Calculated properties

We ran PBEsol, for the best-conducting or the mean polarisation on MgPtSn (space group F-43m) (wavelength: 633, thickness: 10) and found that its lowest plasmon energy (best-conducting or mean polarization) is 2.65 eV.